First-principles data

TiCoNiGa in I-4m2, tetragonal, under 4 GPa pressure; DFT-LDA; density of states within about 0.2 eV of the Fermi energy 0.677 states/eV per atom; avg. Fermi velocity v_F 1.773 10⁵ m/s
Zr5Hg in P4/mmm, tetragonal; r²SCAN; density of states within about 0.2 eV of the Fermi energy 1.125 states/eV per atom
YPd6Sb in P4/mmm; HSE; calculated band gap E_g 0.00 eV
10H-zinc(II) sulfide, biaxially strained by -1.5% in the (11-20) plane; HSE; calculated band gap E_g 3.43 eV; vs observed: unstrained ZnS (phase not stated): band gap 3.54 eV (298 K)
YCuSnS3 in Ama2, orthorhombic; SevenNet-l3i5 (machine-learned potential); Hill shear modulus 17.74 GPa; Young's modulus (Voigt–Reuss–Hill average) 46.31 GPa; ν_VRH 0.305; speed of sound (longitudinal, polycrystalline) 3.701 km/s; isotropic aggregate V_S 1.960 km/s; Debye temperature from elastic constants 232.7 K
LaYSbBi in Cm, monoclinic; r²SCAN; V/N 33.4 Å³/atom
Ag4SiGeSe6 in Cm; GGA-PBEsol; calculated band gap E_g 0.00 eV
Cr3Si-type Mo3Sn, (001) in-plane biaxial strain of -3%, no out-of-plane cell relaxation; HSE; calculated band gap E_g 0.00 eV
RhAlI6 in C2, monoclinic; DFT-LDA; lowest optical phonon frequency at Γ (imaginary shown as negative) 55.05 cm^-1
Ca2IrCdC in P4/mmm, tetragonal; HSE; V/N 20.7 Å³/atom
Al2BP3 in P3m1, trigonal, under uniaxial strain of +2% in the [0001] direction; evGW0@r2SCAN; calculated band gap E_g 1.86 eV
ordered CaGe0.5Si0.5N2 in I-4, tetragonal; r2SCAN+D3(BJ); static ε_r 14.1
Be2CuAlS4 in I-42m, tetragonal; PET-MAD-S 1.6 (machine-learned potential); K_0 88 GPa
ordered GaP0.4Sb0.6 in I-4m2, tetragonal, constrained to the Al5P2Sb3 lattice; r²SCAN; average nearest-neighbour interatomic distance 2.520 Å; average distance from the Ga site to its 4 nearest neighbors 2.555 Å
BaIn2O4 in P21/m, monoclinic; r²SCAN; formation energy per atom -2.17 eV/atom
MnTlSn in I4mm, tetragonal; WC; density of states within about 0.2 eV of the Fermi energy 0.711 states/eV per atom; avg. Fermi velocity v_F 4.943 10⁵ m/s; spin polarization ratio near the Fermi energy -35.84 %; maximum local spin moment 3.386 μ_B
L21 TiCu2Al, biaxially strained by -1% in the (110) plane; r²SCAN; calculated band gap E_g 0.00 eV
TaNi2Cu in Pmmm, orthorhombic; EAM (force field) (remark: doubtful: it relaxed to a cell whose proportions differ from the given one's by over 8%); Hill shear modulus 64.01 GPa; Young's modulus (Voigt–Reuss–Hill average) 169.2 GPa; ν_VRH 0.322; speed of sound (longitudinal, polycrystalline) 4.461 km/s; isotropic aggregate V_S 2.288 km/s; Debye temperature from elastic constants 330.7 K
ordered Sc0.5In0.25Al0.25N in P2/m, monoclinic, under uniaxial strain of +2.4% in the [100] direction; GW (G0W0 from r2SCAN); calculated lowest direct bandgap 2.759 eV
Mn2AlSi2 in P-3m1; rMS-RPBEl (remark: not the ground state); magnetic moment 0.87 μB/atom
ordered Pt3Si0.5Ge1.5 in C2/m, monoclinic; PET-OMat-S (machine-learned potential); isotropic aggregate V_S 1.934 km/s; Debye temperature from elastic constants 256.0 K
TiIr5P in P4/mmm, tetragonal; r²SCAN; V/N 14.3 Å³/atom
PdP2S6 in Pmna, orthorhombic; GGA-PBEsol; m_h* (harmonic average over directions) 0.743 m0; frequency of the highest optical mode at Γ in the computed cell 608.5 cm^-1
RuCo2Ag in P3m1, trigonal; r²SCAN; lattice constant a 2.650 Å; lattice constant c 8.702 Å; crystallographic density D_x 10.25 g/cm^3; average nearest-neighbour interatomic distance 2.502 Å; d_min(Ru–first shell) 2.542 Å; longest Ru–X distance (X = first-shell neighbor) 2.923 Å
ordered GeS0.5Te1.5 in Cm, monoclinic; rev-vdW-DF2; V/N 33.3 Å³/atom
aluminum nitride in F-43m, cubic, under uniaxial strain of -0.5% in the [111] direction; DFT-LDA; calculated band gap E_g 3.22 eV; vs observed: unstrained AlN (zincblende, F-43m): band gap 5.4 eV (0 K)
lithium indium telluride in R-3m, rhombohedral; r²SCAN; formation energy per atom -0.66 eV/atom
LaGa4 in I4/mmm, tetragonal; GGA-PBEsol; ρ_0λ along c 29.13 10⁻¹⁶ Ω m²
Zr3Ti3Ge2P in P-62m, hexagonal; GGA-PBEsol (remark: without LO-TO splitting); ω_max(Γ) 422 cm^-1
In4AlAsBi4 in R3m, rhombohedral; HSE; calculated band gap E_g 0.00 eV
ordered Cd0.8Hg0.2Se in R3m, rhombohedral, under 2 GPa pressure; HSE; volume change -3.583 %
scandium arsenate in Cmmm, orthorhombic; DFT-LDA; formation energy per atom -2.40 eV/atom